We ran DFT (r2SCAN) on vanadium substituting for Pd (site 2 of 2) in D022 NbPd3 (1 in 27) and found that its substitution energy is 0.99 eV.
We ran hybrid DFT (HSE06) on Zr3Ti2NbNi9 in Cm (remark: doubtful: it includes the strain energy of another functional's geometry) and found that its energy of mixing from Ti2Nb4Ni9 and Zr4Ti2Ni9 in the Cm structure is 8.213 meV/atom.
When a (110)-oriented V2CrMn surface in Fm-3m (4.0 Å film) is calculated with DFT-PBEsol, the surface energy is 3.31 J/m².
We ran DFT (r2SCAN) on neutral Hf on the Ga site (Hf_Ga) in LaHfAu2Ga2 in Amm2 (24-atom cell) and found that its mean outward shift of the defect site's first shell of neighbours is 0.011 Å and its largest shift of a host atom is 0.679 Å.
When Ir substituting for Co (Ir_Co) in Co2NiAgAl4 in C2/m (1 in 8) is calculated with DFT (LDA), the density of states within about 0.4 eV of the Fermi level is 0.463 states/eV per atom.
When neutral Mo on the Te site (Mo_Te) (site 1 of 3) in Mo4S5Te3 in Pm (24-atom cell) is calculated with rVV10, the net spin moment of the cell is 2 μB and the largest spin moment on one atom is 1.326 μB.
When In substituting for Hg (In_Hg) (site 1 of 3) in Ag4Hg3Sn2Se9 in P1 (1 in 6) is calculated with SOGGA (remark: doubtful: it includes the strain energy of another functional's geometry), the substitution energy is -0.59 eV.
When Ta5Mo2 in R-3m is calculated with rev-vdW-DF2, the formation energy is -0.12 eV per atom.